First-principles data

## SnGe₂Se₃ (P2₁/m)
r²SCAN+rVV10 shifted to the HSE06 gap results
theoretical offset of the absorption onset above the band gap: 0.41 eV
absorption threshold for vertical transitions at α = 10 μm⁻¹: 1.86 eV
direct optical absorption coefficient α at λ = 589 nm: 23 per μm
ideal solar cell efficiency for a 0.5 μm thick absorber with direct absorption only: 18.9 %

## Ba₂Sn (Pnma)
r²SCAN shifted to the HSE06 gap results
theoretical offset of the absorption onset above the band gap: 0.05 eV
absorption threshold for vertical transitions at α = 10 μm⁻¹: 1.20 eV
direct optical absorption coefficient α at λ = 589 nm: 57 per μm
ideal solar cell efficiency for a 0.5 μm thick absorber with direct absorption only: 7.6 %

## Li₈RhO₆ (R-3)
r²SCAN shifted to the HSE06 gap results
theoretical offset of the absorption onset above the band gap: 0.05 eV
absorption threshold for vertical transitions at α = 10 μm⁻¹: 1.96 eV
ideal solar cell efficiency for a 0.5 μm thick absorber with direct absorption only: 22.7 %

## SbPS (P1)
r²SCAN+rVV10 shifted to the HSE06 gap results
theoretical offset of the absorption onset above the band gap: 0.30 eV
absorption threshold for vertical transitions at α = 10 μm⁻¹: 2.21 eV
direct optical absorption coefficient α at λ = 589 nm: 4.7 per μm
ideal solar cell efficiency for a 0.5 μm thick absorber with direct absorption only: 20.0 %

## FrGdS₄ (P4/nbm)
r²SCAN+rVV10 shifted to the HSE06 gap results
theoretical offset of the absorption onset above the band gap: 0.81 eV
absorption threshold for vertical transitions at α = 10 μm⁻¹: 3.40 eV
direct optical absorption coefficient α at λ = 589 nm: 0.00 per μm
ideal solar cell efficiency for a 0.5 μm thick absorber with direct absorption only: 4.6 %

## LiAsSe₂ (P1)
r²SCAN shifted to the HSE06 gap results
theoretical offset of the absorption onset above the band gap: 0.12 eV
absorption threshold for vertical transitions at α = 10 μm⁻¹: 2.12 eV
direct optical absorption coefficient α at λ = 589 nm: 9.7 per μm
ideal solar cell efficiency for a 0.5 μm thick absorber with direct absorption only: 28.3 %

## PbEuI4 (P2/m)
r²SCAN+rVV10 shifted to the HSE06 gap results
theoretical offset of the absorption onset above the band gap: 0.23 eV
absorption threshold for vertical transitions at α = 10 μm⁻¹: 5.38 eV
direct optical absorption coefficient α at λ = 589 nm: 0.00 per μm
ideal solar cell efficiency for a 0.5 μm thick absorber with direct absorption only: 5.0 %

## gold(I) iodide (P4₂/ncm)
r²SCAN+rVV10 shifted to the HSE06 gap results
theoretical offset of the absorption onset above the band gap: 0.53 eV
absorption threshold for vertical transitions at α = 10 μm⁻¹: 3.27 eV
direct optical absorption coefficient α at λ = 589 nm: 0.00 per μm
ideal solar cell efficiency for a 0.5 μm thick absorber with direct absorption only: 6.6 %

## SrVMoO₆ (P1)
r²SCAN+U shifted to the HSE06 gap results
theoretical offset of the absorption onset above the band gap: 0.07 eV
absorption threshold for vertical transitions at α = 10 μm⁻¹: 4.85 eV
direct optical absorption coefficient α at λ = 589 nm: 0.00 per μm
ideal solar cell efficiency for a 0.5 μm thick absorber with direct absorption only: 9.4 %

## BaMnIrO₆ (P312)
r²SCAN+U shifted to the HSE06 gap results
theoretical offset of the absorption onset above the band gap: 0.29 eV
absorption threshold for vertical transitions at α = 10 μm⁻¹: 2.62 eV
direct optical absorption coefficient α at λ = 589 nm: 1.9 per μm
ideal solar cell efficiency for a 0.5 μm thick absorber with direct absorption only: 16.4 %

## SnGe₃Se₄ (Pmn2₁)
r²SCAN+rVV10 shifted to the HSE06 gap results
theoretical offset of the absorption onset above the band gap: 0.95 eV
absorption threshold for vertical transitions at α = 10 μm⁻¹: 2.49 eV
direct optical absorption coefficient α at λ = 589 nm: 2.2 per μm
ideal solar cell efficiency for a 0.5 μm thick absorber with direct absorption only: 9.6 %

## Th₂(CN₂)N₂ (I4/mmm)
r²SCAN shifted to the HSE06 gap results
theoretical offset of the absorption onset above the band gap: 0.72 eV
absorption threshold for vertical transitions at α = 10 μm⁻¹: 4.56 eV
direct optical absorption coefficient α at λ = 589 nm: 0.00 per μm
ideal solar cell efficiency for a 0.5 μm thick absorber with direct absorption only: 6.0 %

## LaTeCl (P4/nmm)
r²SCAN+rVV10 shifted to the HSE06 gap results
theoretical offset of the absorption onset above the band gap: 0.58 eV
absorption threshold for vertical transitions at α = 10 μm⁻¹: 2.80 eV
direct optical absorption coefficient α at λ = 589 nm: 1.6 per μm
ideal solar cell efficiency for a 0.5 μm thick absorber with direct absorption only: 18.9 %

## C₃₂H₂₆N₂O₁₂ (P-1)
r²SCAN+rVV10 shifted to the HSE06 gap results
theoretical offset of the absorption onset above the band gap: 0.00 eV
absorption threshold for vertical transitions at α = 10 μm⁻¹: 1.65 eV
direct optical absorption coefficient α at λ = 589 nm: 0.00 per μm
ideal solar cell efficiency for a 0.5 μm thick absorber with direct absorption only: 11.1 %

## Nb₃TeBr₄Cl₃ (P3m1)
r²SCAN+rVV10 shifted to the HSE06 gap results
theoretical offset of the absorption onset above the band gap: 0.00 eV
absorption threshold for vertical transitions at α = 10 μm⁻¹: 1.91 eV
direct optical absorption coefficient α at λ = 589 nm: 4.3 per μm
ideal solar cell efficiency for a 0.5 μm thick absorber with direct absorption only: 26.5 %

## Bi4Cu4S9 (Pnma)
r²SCAN shifted to the HSE06 gap results
theoretical offset of the absorption onset above the band gap: 0.22 eV
absorption threshold for vertical transitions at α = 10 μm⁻¹: 2.09 eV
direct optical absorption coefficient α at λ = 589 nm: 11 per μm
ideal solar cell efficiency for a 0.5 μm thick absorber with direct absorption only: 24.9 %

## Tl₂PrNdS₄ (P2/m)
r²SCAN+rVV10 shifted to the HSE06 gap results
remark: 4f levels left out
theoretical offset of the absorption onset above the band gap: 0.84 eV
absorption threshold for vertical transitions at α = 10 μm⁻¹: 3.80 eV
direct optical absorption coefficient α at λ = 589 nm: 0.00 per μm
ideal solar cell efficiency for a 0.5 μm thick absorber with direct absorption only: 3.4 %

## Sr₂CuUS₅ (Cmc2₁)
r²SCAN shifted to the HSE06 gap results
theoretical offset of the absorption onset above the band gap: 0.15 eV
absorption threshold for vertical transitions at α = 10 μm⁻¹: 2.48 eV
direct optical absorption coefficient α at λ = 589 nm: 7.4 per μm
ideal solar cell efficiency for a 0.5 μm thick absorber with direct absorption only: 27.0 %

## K₄Au₂BiAs (Amm2)
r²SCAN+rVV10 shifted to the HSE06 gap results
theoretical offset of the absorption onset above the band gap: 0.39 eV
absorption threshold for vertical transitions at α = 10 μm⁻¹: 2.32 eV
direct optical absorption coefficient α at λ = 589 nm: 2.6 per μm
ideal solar cell efficiency for a 0.5 μm thick absorber with direct absorption only: 21.1 %

## RbAgCuBr₆ (Cm)
r²SCAN+rVV10 shifted to the HSE06 gap results
theoretical offset of the absorption onset above the band gap: 0.16 eV
absorption threshold for vertical transitions at α = 10 μm⁻¹: 0.79 eV
direct optical absorption coefficient α at λ = 589 nm: 38 per μm
ideal solar cell efficiency for a 0.5 μm thick absorber with direct absorption only: 18.1 %

## Ca3InN3 (P63/m)
r²SCAN shifted to the HSE06 gap results
theoretical offset of the absorption onset above the band gap: 0.49 eV
absorption threshold for vertical transitions at α = 10 μm⁻¹: 2.51 eV
direct optical absorption coefficient α at λ = 589 nm: 5.7 per μm
ideal solar cell efficiency for a 0.5 μm thick absorber with direct absorption only: 16.8 %

## Mg3MnN3 (Cmcm)
r²SCAN shifted to the HSE06 gap results
theoretical offset of the absorption onset above the band gap: 0.01 eV
absorption threshold for vertical transitions at α = 10 μm⁻¹: 1.69 eV
direct optical absorption coefficient α at λ = 589 nm: 20 per μm
ideal solar cell efficiency for a 0.5 μm thick absorber with direct absorption only: 29.2 %

## CaPdScO₄ (C2/c)
r²SCAN shifted to the HSE06 gap results
theoretical offset of the absorption onset above the band gap: 0.25 eV
absorption threshold for vertical transitions at α = 10 μm⁻¹: 2.30 eV
direct optical absorption coefficient α at λ = 589 nm: 0.00 per μm
ideal solar cell efficiency for a 0.5 μm thick absorber with direct absorption only: 13.9 %

## GeAt₂ (P-3m1)
r²SCAN shifted to the HSE06 gap+SOC results
theoretical offset of the absorption onset above the band gap: 0.14 eV
absorption threshold for vertical transitions at α = 10 μm⁻¹: 1.72 eV
direct optical absorption coefficient α at λ = 589 nm: 21 per μm
ideal solar cell efficiency for a 0.5 μm thick absorber with direct absorption only: 29.2 %